Calculations on Re diffusion along the coincidence interface of Ir(111) with Ti-terminated TiN(111) (matched at 16:13 surface cells, rotated by 13.9°, TiN strained by 0.8% and 0.8%) with r2SCAN (remark: this method missed its lab check; an idealized interface; metastable, as the host can rebuild around the defect; not relaxed in its magnetic state) yield an energy of the pair of substitutional Re and a vacancy on Ir sites above the most stable state of Re there of 1.24 eV.